Simulation summary

| Crystal | Symmetry | Functional | Volume [Å³ per atom] |
|---|---|---|---|
| Hg3MgS4 | I-42m | PBEsol | 24.7 |